DFT results

In2Ga2SeS3 [Pm]; HSE06; ΔE_mix vs. P21/m InGaS2 and P21/m InGaSe2: 4.928 meV per atom